Computed values

CsWBr6 (space group C2/c) by r²SCAN+U+rVV10 → formation energy -0.94 eV per atom
Rb3FeF6 (space group Fm-3m) by r²SCAN+U → formation energy -2.90 eV per atom
Rb2NpO2Cl4 (space group C2/m) by r²SCAN+rVV10 → formation energy -2.45 eV per atom
Rb3Pu3NbS8 (space group R-3m) by r²SCAN+rVV10 → formation energy -1.75 eV per atom
Y2AgIn3 (space group Fmmm) by DFT (r2SCAN) → formation energy -0.54 eV per atom
ZrTi3Zn4 (space group P4/mmm) by DFT (r2SCAN) → formation energy -0.24 eV per atom
FrS2AtO8 (space group C2/m) by DFT (r2SCAN) → formation energy -1.34 eV per atom
Pd2Ag3 (space group P21/m) by DFT (r2SCAN) → formation energy 0.00 eV per atom
CuPdO2 (space group Pmna) by DFT (r2SCAN) → formation energy -0.71 eV per atom
EuAl2Si2 (space group P-3m1) by DFT (r2SCAN) → formation energy -0.40 eV per atom
TaVGeC (space group P63mc) by DFT (r2SCAN) → formation energy -0.52 eV per atom
CsBaInCl6 (space group P-31c) by r²SCAN+rVV10 → formation energy -2.13 eV per atom
CoPd7 (space group Fm-3m) by DFT (r2SCAN) → formation energy -0.01 eV per atom
C9H8MnO6 (space group P21) by r²SCAN+rVV10 → formation energy -0.63 eV per atom
Tb2Ni12P7 (space group P-6) by DFT (r2SCAN) → formation energy -0.82 eV per atom
KMgUBr6 (space group P-31c) by r²SCAN+U → formation energy -1.81 eV per atom